1. PbBiAlTiO6 (space group P42/m): a learned potential, on slabs that it relaxed and DFT didn't average surface energy of the equilibrium crystal shape from slabs relaxed with a machine-learned potential rather than DFT 0.74 J/m^2, relative area of the predominant {hkl} family on the equilibrium crystal shape (ECS), from MLIP-optimized slabs without DFT reoptimization 58 %, flatness of the equilibrium crystal shape from slabs relaxed with a machine-learning potential rather than DFT 1, equilibrium morphology elongation (slabs optimised with an ML potential, not with DFT) 1.18, Wulff shape sphericity (MLIP-relaxed slabs, no DFT relaxation) 0.88
2. ScZr2As (space group P42/n): a learned potential, on slabs that it relaxed and DFT didn't average surface energy of the equilibrium crystal shape from slabs relaxed with a machine-learned potential rather than DFT 1.80 J/m^2, relative area of the predominant {hkl} family on the equilibrium crystal shape (ECS), from MLIP-optimized slabs without DFT reoptimization 21 %, flatness of the equilibrium crystal shape from slabs relaxed with a machine-learning potential rather than DFT 1, equilibrium morphology elongation (slabs optimised with an ML potential, not with DFT) 1.06, Wulff shape sphericity (MLIP-relaxed slabs, no DFT relaxation) 0.98
3. Ba4Nb12O19 (space group I4/mmm): a learned potential, on slabs that it relaxed and DFT didn't average surface energy of the equilibrium crystal shape from slabs relaxed with a machine-learned potential rather than DFT 1.08 J/m^2, relative area of the predominant {hkl} family on the equilibrium crystal shape (ECS), from MLIP-optimized slabs without DFT reoptimization 56 %, flatness of the equilibrium crystal shape from slabs relaxed with a machine-learning potential rather than DFT 2.5, equilibrium morphology elongation (slabs optimised with an ML potential, not with DFT) 1, Wulff shape sphericity (MLIP-relaxed slabs, no DFT relaxation) 0.76
4. SrPdO3 (space group Pbca): a learned potential, on slabs that it relaxed and DFT didn't average surface energy of the equilibrium crystal shape from slabs relaxed with a machine-learned potential rather than DFT 0.95 J/m^2, relative area of the predominant {hkl} family on the equilibrium crystal shape (ECS), from MLIP-optimized slabs without DFT reoptimization 47 %, flatness of the equilibrium crystal shape from slabs relaxed with a machine-learning potential rather than DFT 1.08, equilibrium morphology elongation (slabs optimised with an ML potential, not with DFT) 2.79, Wulff shape sphericity (MLIP-relaxed slabs, no DFT relaxation) 0.82
5. zinc antimonite (ZnSb2O4) (space group Pbcm): a learned potential, on slabs that it relaxed and DFT didn't average surface energy of the equilibrium crystal shape from slabs relaxed with a machine-learned potential rather than DFT 0.37 J/m^2, relative area of the predominant {hkl} family on the equilibrium crystal shape (ECS), from MLIP-optimized slabs without DFT reoptimization 46 %, flatness of the equilibrium crystal shape from slabs relaxed with a machine-learning potential rather than DFT 1.13, equilibrium morphology elongation (slabs optimised with an ML potential, not with DFT) 2.65, Wulff shape sphericity (MLIP-relaxed slabs, no DFT relaxation) 0.74
6. Ca3MoO6 (space group R-3): a learned potential, on slabs that it relaxed and DFT didn't average surface energy of the equilibrium crystal shape from slabs relaxed with a machine-learned potential rather than DFT 1.08 J/m^2, relative area of the predominant {hkl} family on the equilibrium crystal shape (ECS), from MLIP-optimized slabs without DFT reoptimization 38 %, flatness of the equilibrium crystal shape from slabs relaxed with a machine-learning potential rather than DFT 1, equilibrium morphology elongation (slabs optimised with an ML potential, not with DFT) 1.01, Wulff shape sphericity (MLIP-relaxed slabs, no DFT relaxation) 0.95
7. Ni3Zn3Pb (space group Cmcm): a learned potential, on slabs that it relaxed and DFT didn't average surface energy of the equilibrium crystal shape from slabs relaxed with a machine-learned potential rather than DFT 0.95 J/m^2, relative area of the predominant {hkl} family on the equilibrium crystal shape (ECS), from MLIP-optimized slabs without DFT reoptimization 55 %, flatness of the equilibrium crystal shape from slabs relaxed with a machine-learning potential rather than DFT 2.61, equilibrium morphology elongation (slabs optimised with an ML potential, not with DFT) 1.05, Wulff shape sphericity (MLIP-relaxed slabs, no DFT relaxation) 0.79
8. LiFe4B4 (space group P42/n): a learned potential, on slabs that it relaxed and DFT didn't average surface energy of the equilibrium crystal shape from slabs relaxed with a machine-learned potential rather than DFT 2.44 J/m^2, relative area of the predominant {hkl} family on the equilibrium crystal shape (ECS), from MLIP-optimized slabs without DFT reoptimization 18 %, flatness of the equilibrium crystal shape from slabs relaxed with a machine-learning potential rather than DFT 1, equilibrium morphology elongation (slabs optimised with an ML potential, not with DFT) 1.42, Wulff shape sphericity (MLIP-relaxed slabs, no DFT relaxation) 0.95
9. Cs2CuNbTe4 (space group Fddd): a learned potential, on slabs that it relaxed and DFT didn't average surface energy of the equilibrium crystal shape from slabs relaxed with a machine-learned potential rather than DFT 0.23 J/m^2, relative area of the predominant {hkl} family on the equilibrium crystal shape (ECS), from MLIP-optimized slabs without DFT reoptimization 41 %, flatness of the equilibrium crystal shape from slabs relaxed with a machine-learning potential rather than DFT 1.38, equilibrium morphology elongation (slabs optimised with an ML potential, not with DFT) 2.05, Wulff shape sphericity (MLIP-relaxed slabs, no DFT relaxation) 0.82
10. Fe2RuHg (space group P42/mcm): a learned potential, on slabs that it relaxed and DFT didn't average surface energy of the equilibrium crystal shape from slabs relaxed with a machine-learned potential rather than DFT 1.50 J/m^2, relative area of the predominant {hkl} family on the equilibrium crystal shape (ECS), from MLIP-optimized slabs without DFT reoptimization 52 %, flatness of the equilibrium crystal shape from slabs relaxed with a machine-learning potential rather than DFT 1, equilibrium morphology elongation (slabs optimised with an ML potential, not with DFT) 1.28, Wulff shape sphericity (MLIP-relaxed slabs, no DFT relaxation) 0.91
11. La5Ni3Ga2Si3BrF (space group R3m): a learned potential, on slabs that it relaxed and DFT didn't average surface energy of the equilibrium crystal shape from slabs relaxed with a machine-learned potential rather than DFT 0.69 J/m^2, relative area of the predominant {hkl} family on the equilibrium crystal shape (ECS), from MLIP-optimized slabs without DFT reoptimization 63 %, flatness of the equilibrium crystal shape from slabs relaxed with a machine-learning potential rather than DFT 3.33, equilibrium morphology elongation (slabs optimised with an ML potential, not with DFT) 1, Wulff shape sphericity (MLIP-relaxed slabs, no DFT relaxation) 0.72
12. Co10Te3 (space group P63/mmc): a learned potential, on slabs that it relaxed and DFT didn't average surface energy of the equilibrium crystal shape from slabs relaxed with a machine-learned potential rather than DFT 0.95 J/m^2, relative area of the predominant {hkl} family on the equilibrium crystal shape (ECS), from MLIP-optimized slabs without DFT reoptimization 62 %, flatness of the equilibrium crystal shape from slabs relaxed with a machine-learning potential rather than DFT 1, equilibrium morphology elongation (slabs optimised with an ML potential, not with DFT) 1.74, Wulff shape sphericity (MLIP-relaxed slabs, no DFT relaxation) 0.89
13. chalcopyrite silver gallium sulfide, face: (0 0 1): a learned potential, on slabs that it relaxed and DFT didn't average surface energy of the equilibrium crystal shape from slabs relaxed with a machine-learned potential rather than DFT 0.61 J/m^2, relative area of the predominant {hkl} family on the equilibrium crystal shape (ECS), from MLIP-optimized slabs without DFT reoptimization 45 %, flatness of the equilibrium crystal shape from slabs relaxed with a machine-learning potential rather than DFT 1, equilibrium morphology elongation (slabs optimised with an ML potential, not with DFT) 1.17, Wulff shape sphericity (MLIP-relaxed slabs, no DFT relaxation) 0.93, Wulff area fraction of {001} from slabs relaxed with a machine-learned potential and not with DFT 0.00 %
14. clathrate-I Ge15P8Te4, face: (1 0 0): a learned potential, on slabs that it relaxed and DFT didn't average surface energy of the equilibrium crystal shape from slabs relaxed with a machine-learned potential rather than DFT 0.64 J/m^2, relative area of the predominant {hkl} family on the equilibrium crystal shape (ECS), from MLIP-optimized slabs without DFT reoptimization 38 %, flatness of the equilibrium crystal shape from slabs relaxed with a machine-learning potential rather than DFT 1, equilibrium morphology elongation (slabs optimised with an ML potential, not with DFT) 1, Wulff shape sphericity (MLIP-relaxed slabs, no DFT relaxation) 0.96, Wulff area fraction of {100} from slabs relaxed with a machine-learned potential and not with DFT 14 %
15. lithium sulfate (Li2SO4) (space group Fd-3m): a learned potential, on slabs that it relaxed and DFT didn't average surface energy of the equilibrium crystal shape from slabs relaxed with a machine-learned potential rather than DFT 0.14 J/m^2, relative area of the predominant {hkl} family on the equilibrium crystal shape (ECS), from MLIP-optimized slabs without DFT reoptimization 100 %, flatness of the equilibrium crystal shape from slabs relaxed with a machine-learning potential rather than DFT 1, equilibrium morphology elongation (slabs optimised with an ML potential, not with DFT) 1, Wulff shape sphericity (MLIP-relaxed slabs, no DFT relaxation) 0.90
16. La3Mg2Si3 (space group P63/mcm), face: (0 0 1): a learned potential, on slabs that it relaxed and DFT didn't average surface energy of the equilibrium crystal shape from slabs relaxed with a machine-learned potential rather than DFT 0.98 J/m^2, relative area of the predominant {hkl} family on the equilibrium crystal shape (ECS), from MLIP-optimized slabs without DFT reoptimization 29 %, flatness of the equilibrium crystal shape from slabs relaxed with a machine-learning potential rather than DFT 1, equilibrium morphology elongation (slabs optimised with an ML potential, not with DFT) 1.05, Wulff shape sphericity (MLIP-relaxed slabs, no DFT relaxation) 0.93, Wulff area fraction of {001} from slabs relaxed with a machine-learned potential and not with DFT 17 %
17. Ba3GaTe4Br (space group I4/mcm): a learned potential, on slabs that it relaxed and DFT didn't average surface energy of the equilibrium crystal shape from slabs relaxed with a machine-learned potential rather than DFT 0.42 J/m^2, relative area of the predominant {hkl} family on the equilibrium crystal shape (ECS), from MLIP-optimized slabs without DFT reoptimization 67 %, flatness of the equilibrium crystal shape from slabs relaxed with a machine-learning potential rather than DFT 1, equilibrium morphology elongation (slabs optimised with an ML potential, not with DFT) 1.05, Wulff shape sphericity (MLIP-relaxed slabs, no DFT relaxation) 0.92
18. CuGaTeSe (space group I212121): a learned potential, on slabs that it relaxed and DFT didn't average surface energy of the equilibrium crystal shape from slabs relaxed with a machine-learned potential rather than DFT 0.52 J/m^2, relative area of the predominant {hkl} family on the equilibrium crystal shape (ECS), from MLIP-optimized slabs without DFT reoptimization 26 %, flatness of the equilibrium crystal shape from slabs relaxed with a machine-learning potential rather than DFT 1.06, equilibrium morphology elongation (slabs optimised with an ML potential, not with DFT) 1.13, Wulff shape sphericity (MLIP-relaxed slabs, no DFT relaxation) 0.93
19. La6Sn2C (space group Fm-3m), face: (1 0 0): a learned potential, on slabs that it relaxed and DFT didn't average surface energy of the equilibrium crystal shape from slabs relaxed with a machine-learned potential rather than DFT 0.93 J/m^2, relative area of the predominant {hkl} family on the equilibrium crystal shape (ECS), from MLIP-optimized slabs without DFT reoptimization 49 %, flatness of the equilibrium crystal shape from slabs relaxed with a machine-learning potential rather than DFT 1, equilibrium morphology elongation (slabs optimised with an ML potential, not with DFT) 1, Wulff shape sphericity (MLIP-relaxed slabs, no DFT relaxation) 0.96, Wulff area fraction of {100} from slabs relaxed with a machine-learned potential and not with DFT 16 %
20. niobium ditelluride (NbTe2) (space group Cmcm): a learned potential, on slabs that it relaxed and DFT didn't average surface energy of the equilibrium crystal shape from slabs relaxed with a machine-learned potential rather than DFT 0.49 J/m^2, relative area of the predominant {hkl} family on the equilibrium crystal shape (ECS), from MLIP-optimized slabs without DFT reoptimization 41 %, flatness of the equilibrium crystal shape from slabs relaxed with a machine-learning potential rather than DFT 2.05, equilibrium morphology elongation (slabs optimised with an ML potential, not with DFT) 1.16, Wulff shape sphericity (MLIP-relaxed slabs, no DFT relaxation) 0.81
21. h-indium manganite (space group P63cm): a learned potential, on slabs that it relaxed and DFT didn't average surface energy of the equilibrium crystal shape from slabs relaxed with a machine-learned potential rather than DFT 1.31 J/m^2, relative area of the predominant {hkl} family on the equilibrium crystal shape (ECS), from MLIP-optimized slabs without DFT reoptimization 58 %, flatness of the equilibrium crystal shape from slabs relaxed with a machine-learning potential rather than DFT 1, equilibrium morphology elongation (slabs optimised with an ML potential, not with DFT) 1.58, Wulff shape sphericity (MLIP-relaxed slabs, no DFT relaxation) 0.91
22. K2MgSnSe4 (space group I-42m): a learned potential, on slabs that it relaxed and DFT didn't average surface energy of the equilibrium crystal shape from slabs relaxed with a machine-learned potential rather than DFT 0.39 J/m^2, relative area of the predominant {hkl} family on the equilibrium crystal shape (ECS), from MLIP-optimized slabs without DFT reoptimization 46 %, flatness of the equilibrium crystal shape from slabs relaxed with a machine-learning potential rather than DFT 1, equilibrium morphology elongation (slabs optimised with an ML potential, not with DFT) 2.09, Wulff shape sphericity (MLIP-relaxed slabs, no DFT relaxation) 0.87
23. Ga3CrO6 (space group I-4m2): a learned potential, on slabs that it relaxed and DFT didn't average surface energy of the equilibrium crystal shape from slabs relaxed with a machine-learned potential rather than DFT 1.19 J/m^2, relative area of the predominant {hkl} family on the equilibrium crystal shape (ECS), from MLIP-optimized slabs without DFT reoptimization 53 %, flatness of the equilibrium crystal shape from slabs relaxed with a machine-learning potential rather than DFT 2.06, equilibrium morphology elongation (slabs optimised with an ML potential, not with DFT) 1, Wulff shape sphericity (MLIP-relaxed slabs, no DFT relaxation) 0.79
24. Sr3GaN3 (space group P63/m): a learned potential, on slabs that it relaxed and DFT didn't average surface energy of the equilibrium crystal shape from slabs relaxed with a machine-learned potential rather than DFT 0.91 J/m^2, relative area of the predominant {hkl} family on the equilibrium crystal shape (ECS), from MLIP-optimized slabs without DFT reoptimization 29 %, flatness of the equilibrium crystal shape from slabs relaxed with a machine-learning potential rather than DFT 1.39, equilibrium morphology elongation (slabs optimised with an ML potential, not with DFT) 1, Wulff shape sphericity (MLIP-relaxed slabs, no DFT relaxation) 0.93
25. Sr3IrO6 (space group R-3): a learned potential, on slabs that it relaxed and DFT didn't average surface energy of the equilibrium crystal shape from slabs relaxed with a machine-learned potential rather than DFT 0.99 J/m^2, relative area of the predominant {hkl} family on the equilibrium crystal shape (ECS), from MLIP-optimized slabs without DFT reoptimization 47 %, flatness of the equilibrium crystal shape from slabs relaxed with a machine-learning potential rather than DFT 1, equilibrium morphology elongation (slabs optimised with an ML potential, not with DFT) 1.02, Wulff shape sphericity (MLIP-relaxed slabs, no DFT relaxation) 0.94
26. CaEr3Co7Si7 (space group P4/nmm): a learned potential, on slabs that it relaxed and DFT didn't average surface energy of the equilibrium crystal shape from slabs relaxed with a machine-learned potential rather than DFT 1.15 J/m^2, relative area of the predominant {hkl} family on the equilibrium crystal shape (ECS), from MLIP-optimized slabs without DFT reoptimization 64 %, flatness of the equilibrium crystal shape from slabs relaxed with a machine-learning potential rather than DFT 3.75, equilibrium morphology elongation (slabs optimised with an ML potential, not with DFT) 1, Wulff shape sphericity (MLIP-relaxed slabs, no DFT relaxation) 0.70
27. SrCu2GeSe4 (space group P3121), face: (1 0 0): a learned potential, on slabs that it relaxed and DFT didn't average surface energy of the equilibrium crystal shape from slabs relaxed with a machine-learned potential rather than DFT 0.56 J/m^2, relative area of the predominant {hkl} family on the equilibrium crystal shape (ECS), from MLIP-optimized slabs without DFT reoptimization 43 %, flatness of the equilibrium crystal shape from slabs relaxed with a machine-learning potential rather than DFT 1.01, equilibrium morphology elongation (slabs optimised with an ML potential, not with DFT) 1, Wulff shape sphericity (MLIP-relaxed slabs, no DFT relaxation) 0.94, Wulff area fraction of {100} from slabs relaxed with a machine-learned potential and not with DFT 2 %
28. Rb2LiNbTe4 (space group Fddd): a learned potential, on slabs that it relaxed and DFT didn't average surface energy of the equilibrium crystal shape from slabs relaxed with a machine-learned potential rather than DFT 0.21 J/m^2, relative area of the predominant {hkl} family on the equilibrium crystal shape (ECS), from MLIP-optimized slabs without DFT reoptimization 42 %, flatness of the equilibrium crystal shape from slabs relaxed with a machine-learning potential rather than DFT 1.1, equilibrium morphology elongation (slabs optimised with an ML potential, not with DFT) 1.72, Wulff shape sphericity (MLIP-relaxed slabs, no DFT relaxation) 0.86
29. Hg17Te2 (space group P-3m1): a learned potential, on slabs that it relaxed and DFT didn't average surface energy of the equilibrium crystal shape from slabs relaxed with a machine-learned potential rather than DFT 0.30 J/m^2, relative area of the predominant {hkl} family on the equilibrium crystal shape (ECS), from MLIP-optimized slabs without DFT reoptimization 53 %, flatness of the equilibrium crystal shape from slabs relaxed with a machine-learning potential rather than DFT 2.33, equilibrium morphology elongation (slabs optimised with an ML potential, not with DFT) 1, Wulff shape sphericity (MLIP-relaxed slabs, no DFT relaxation) 0.81
30. tribarium silicate (Ba3SiO5) (space group I4/mcm), face: (0 0 1): a learned potential, on slabs that it relaxed and DFT didn't average surface energy of the equilibrium crystal shape from slabs relaxed with a machine-learned potential rather than DFT 0.94 J/m^2, relative area of the predominant {hkl} family on the equilibrium crystal shape (ECS), from MLIP-optimized slabs without DFT reoptimization 57 %, flatness of the equilibrium crystal shape from slabs relaxed with a machine-learning potential rather than DFT 1, equilibrium morphology elongation (slabs optimised with an ML potential, not with DFT) 1.05, Wulff shape sphericity (MLIP-relaxed slabs, no DFT relaxation) 0.93, Wulff area fraction of {001} from slabs relaxed with a machine-learned potential and not with DFT 0.00 %
31. LiCuMgSiSe4 (space group I-4): a learned potential, on slabs that it relaxed and DFT didn't average surface energy of the equilibrium crystal shape from slabs relaxed with a machine-learned potential rather than DFT 0.61 J/m^2, relative area of the predominant {hkl} family on the equilibrium crystal shape (ECS), from MLIP-optimized slabs without DFT reoptimization 37 %, flatness of the equilibrium crystal shape from slabs relaxed with a machine-learning potential rather than DFT 1.15, equilibrium morphology elongation (slabs optimised with an ML potential, not with DFT) 1, Wulff shape sphericity (MLIP-relaxed slabs, no DFT relaxation) 0.96
32. YO(OH) (space group P21/m): a learned potential, on slabs that it relaxed and DFT didn't average surface energy of the equilibrium crystal shape from slabs relaxed with a machine-learned potential rather than DFT 0.72 J/m^2, relative area of the predominant {hkl} family on the equilibrium crystal shape (ECS), from MLIP-optimized slabs without DFT reoptimization 33 %, flatness of the equilibrium crystal shape from slabs relaxed with a machine-learning potential rather than DFT 1.8, equilibrium morphology elongation (slabs optimised with an ML potential, not with DFT) 1.16, Wulff shape sphericity (MLIP-relaxed slabs, no DFT relaxation) 0.84